When a surface Zn atom (bonded to 3 O, and to Cl of the adsorbate; 1.3 Å below the adsorbate-free surface's top heavy atom; one of 2 alike) beside reacted AlCl3 (split into AlCl2 (on O and Zn) and Cl (on Zn)) on hydroxylated wurtzite ZnO(0001) with a bridging OH density of 5.6 × 10¹⁴ cm⁻² (coverage 0.92 per nm²) is calculated with PBEsol ΔSCF on r2SCAN+rVV10 geometries (remark: its lab check passed, but had no case like this; the slab has an unscreened polarization field; the slab's own field lowers the top's lines by roughly 0.2 eV against the substrate's; its calibration, in a metal, may not carry over; other products may be lower), the Zn 2p3/2 BE (vs. E_vac of the adsorbate-free surface, one-point calibration to experiment) is 1024.46 eV.